Computed values

With r2SCAN+rVV10, we obtain for monoclinic PtVTe₄ (platinum vanadium telluride) [P2/m, No. 10] a Pt-site V_zz of -6.63 ×10²¹ V/m² and an asymmetry parameter of the electric field gradient at Pt of 0.60.